Computed values

crystal & symmetry & system & lab value & method & remark & calculated energy band gap [eV] \\
\hline
alpha-cristobalite SiO$_{2}$ & P4$_{1}$2$_{1}$2, tetragonal & uniaxial [001] strain of +3%, laterally clamped & unstrained SiO2 (amorphous, fused silica): band gap 9.0 eV (298 K) & PBEsol & - & 5.57 \\
HfNbC & Pmn2$_{1}$, orthorhombic & - & - & PBEsol & - & 0.00 \\
BaMoO$_{4}$ & P2$_{1}$/m, monoclinic & - & BaMoO4 (scheelite, I41/a): optical gap 4.5 eV (powder, ball-milled 5 h at 500 rpm, crystallite size 24 nm, UV-Vis absorption) & LDA & - & 4.09 \\
Ba$_{2}$Cu$_{2}$O$_{3}$ & C2/m, monoclinic & - & - & RS-DDH & - & 4.22 \\
LiAg2NbSe4 & P-42m & - & - & optB88-vdW & - & 1.12 \\
CaZnGa$_{4}$O$_{8}$ & F$\bar{4}$3m, cubic & - & - & LDA (VWN) & - & 2.41 \\
Ta3TiMo2 & P4/mmm & - & - & WC & - & 0.00 \\
HgTe & F-43m & -4.5% biaxial strain in the (001) plane, other dimensions held & unstrained HgTe (F-43m): band gap 0.0 eV (300 K) & MN12-SX & - & 0.00 \\
Ca$_{2}$NH & R3m, rhombohedral & - & - & DD-RSH-CAM & - & 3.57 \\
AgZn$_{3}$InSe$_{5}$ & P1, triclinic & constrained to the AgZn$_{3}$InS$_{5}$ lattice & - & r2SCAN0 & doubtful: a control may not isolate what it is meant to, or may not be quite as described & 3.20 \\
C11b Cr$_{2}$Al & I4/mmm, tetragonal & +0.8% equibiaxial strain in (110) & - & HISS & - & 0.00 \\
MgFeF$_{6}$ & R$\bar{3}$, rhombohedral & +0.8% equibiaxial strain in (0001) & - & r2SCAN & - & 0.00 \\